formula	symmetry	theory	remark	v_L (polycrystal) [km/s]	speed of sound (shear waves, polycrystal) [km/s]	Debye temperature Θ_D from the average sound velocity [K]
CaGd3Se4	Cmmm	DFT (PBEsol)	not the ground state	4.239	2.463	281.7